Simulation summary

a-InGaZnO$_{4}$ (cooling rate 3 K/ps), Ga atom (bonded to 5 O; 3.72 Å from the defect) at interstitial H (charge -1; as H on metal; nearest metals Zn at 1.8 Å, In at 1.9 Å, Zn at 2.5 Å, In at 3.4 Å and Zn at 3.5 Å)
functional: LAK on r2SCAN geometries
remark: such values missed their lab check; a learned potential made the glass; usually not the lowest form at this charge; includes a lasting rearrangement of the glass
quadrupole coupling C_Q of ⁷¹Ga: 25.1 MHz

amorphous In-Ga-Zn-O (In:Ga:Zn = 4:1:1), Ga atom (bonded to 4 O at 1.80 to 1.90 Å), non-defective cell, melt-quench realization 4
functional: LAK on r2SCAN geometries
remark: such values missed their lab check; a learned potential made the glass
quadrupole coupling C_Q of ⁷¹Ga: -18.9 MHz

amorphous InGaO_x (In/Ga = 3/1), Ga atom (bonded to 4 O at 1.84 to 1.87 Å), non-defective cell, melt-quench realization 3
functional: LAK on r2SCAN geometries
remark: such values missed their lab check; a learned potential made the glass
quadrupole coupling C_Q of ⁷¹Ga: 11.2 MHz

amorphous Ga2O3, Ga atom (bonded to 4 O; 3.79 Å from the defect) at interstitial H (charge +1; as a hydroxyl; nearest metals Ga at 2.5 Å, Ga at 2.6 Å, Ga at 2.6 Å, Ga at 3.2 Å and Ga at 3.3 Å)
functional: LAK on r2SCAN geometries
remark: such values missed their lab check; a learned potential made the glass
quadrupole coupling C_Q of ⁷¹Ga: 14.2 MHz

amorphous GaZnO_x (Ga/Zn = 5/1), Ga atom (neighbours O at 1.80, 1.85 and 1.90 Å; H at 1.58 Å; nearest metal Ga at 3.08 Å; 1.58 Å from the defect) at an O vacancy holding one H (charge +1; as H on metal; the missing O was bonded to 3 Ga; nearest metals Ga at 1.8 Å, Ga at 2.0 Å, Ga at 2.0 Å, Zn at 3.2 Å and Ga at 3.4 Å)
functional: r²SCAN
remark: such values missed their lab check; a learned potential made the glass; includes a lasting rearrangement of the glass
quadrupole coupling C_Q of ⁷¹Ga: -22.0 MHz
field-gradient asymmetry η: 0.46

amorphous In-Ga-Zn oxide (In:Ga:Zn = 1:3:2), Ga atom (bonded to 4 O; 3.34 Å from the defect) at interstitial H (charge +1; as a hydroxyl; nearest metals Zn at 2.5 Å, In at 2.7 Å, Zn at 2.8 Å, Ga at 3.0 Å and Zn at 3.0 Å)
functional: HSE06 on r2SCAN geometries
remark: such values missed their lab check; a learned potential made the glass
quadrupole coupling C_Q of ⁷¹Ga: 25.5 MHz

amorphous InGaO_x (In/Ga = 1/1), Ga atom (bonded to 4 O at 1.82 to 1.87 Å) (the 2nd highest in coupling of 3 such), non-defective cell, melt-quench realization 4
functional: r2SCAN with semicore states
remark: such values missed their lab check; a learned potential made the glass
quadrupole coupling C_Q of ⁷¹Ga: 17.5 MHz

amorphous In-Ga-Zn-O (In:Ga:Zn = 1:1:2), Ga atom (bonded to 4 O; 2.92 Å from the defect) at interstitial H (charge +1; as a hydroxyl; nearest metals Zn at 2.5 Å, Zn at 2.6 Å, In at 2.7 Å, In at 2.8 Å and Ga at 2.9 Å)
functional: HSE06 on r2SCAN geometries
remark: such values missed their lab check; a learned potential made the glass; includes a lasting rearrangement of the glass
quadrupole coupling C_Q of ⁷¹Ga: 19.5 MHz